{"formula": "an O vacancy with added 2 F near the interface of amorphous HfO2 on amorphous SiO2", "case": "0.8 Å into the amorphous SiO2 from interface 1", "xc": "r2SCAN meta-GGA", "remark": "one site in one model; not checked against measurements", "E_bind(2 F) referenced to free atoms, positive for binding, q = 0 for both initial and final states [eV]": 9.49, "total detachment energy of 2 F to free atoms, Fermi level at midgap of amorphous HfO2 [eV]": 9.49, "−ΔE for the capture of 2 free F atoms, EF at the CBM of a-HfO2 [eV]": 9.49}